Simulation summary

WS₃ (P4/ncc) by r2SCAN meta-GGA (remark: doubtful: it includes the strain energy of another functional's geometry) → relative energy E_rel (reference: P6/mmm structure) -312.2 meV per atom